At the PBEsol level, cation-codoped polar orthorhombic HfO₂ containing Sr (6.25% of cation sites) and Mo (6.25% of cation sites) (fully relaxed (zero stress), one Hf₂₈Sr₂Mo₂O₆₄ SQS realization, single ferroelectric domain, Voigt axes 1 ∥ long lattice vector and 3 ∥ P counted from fluorite) (remark: not checked against measurements; uncertain, as one strain is very soft) shows a d33 piezoelectric coefficient of -2.6 pm/V, a d31 piezoelectric coefficient of -6.0 pm/V, a d32 piezoelectric coefficient of -1.8 pm/V, a d15 piezoelectric coefficient of -3.7 pm/V and a d24 piezoelectric coefficient of 9.3 pm/V.
According to r²SCAN, polar orthorhombic (Pca21) Hf0.5Zr0.5O2 with Al on 3.12% of the cation sites and P on 3.12% of the cation sites (stress-free, one quasi-random Hf15Zr15AlPO64 cell, single domain, axis 1 the long one and 3 along the polarization as counted from fluorite) (remark: not checked against measurements; uncertain, as one strain is very soft) has a d33 piezoelectric coefficient of -1.7 pm/V, a d31 piezoelectric coefficient of -7.3 pm/V, a d32 piezoelectric coefficient of -2.3 pm/V, a d15 piezoelectric coefficient of -8.0 pm/V and a d24 piezoelectric coefficient of 6.2 pm/V.
According to LDA, cation-codoped polar orthorhombic HfO₂ containing Al (12.5% of cation sites) and W (6.25% of cation sites) (fully relaxed (zero stress), one Hf₂₆Al₄W₂O₆₄ SQS realization, single ferroelectric domain, Voigt axes 1 ∥ long lattice vector and 3 ∥ P counted from fluorite) (remark: not checked against measurements) has a d33 piezoelectric coefficient of -3.1 pm/V, a d31 piezoelectric coefficient of -7.0 pm/V, a d32 piezoelectric coefficient of -2.0 pm/V, a d15 piezoelectric coefficient of -6.5 pm/V, a d24 piezoelectric coefficient of 7.2 pm/V and a film piezoelectric modulus d33,f under substrate clamping, along c of -5.29 pm/V.
At the r²SCAN level, Mg-Sn co-doped wurtzite GaN with 16.7% Mg and 16.7% Sn on the cation sites (zero external stress, random alloy modelled by one Ga₃₂Mg₈Sn₈N₄₈ SQS, no domain walls) (remark: the same calculation in r2SCAN+rVV10 missed its lab check) shows a d33 piezoelectric coefficient of 4.5 pm/V, a d31 piezoelectric coefficient of -2.1 pm/V, a d15 piezoelectric coefficient of -3.9 pm/V and a film piezoelectric modulus d33,f under substrate clamping, along c of 3.26 pm/V.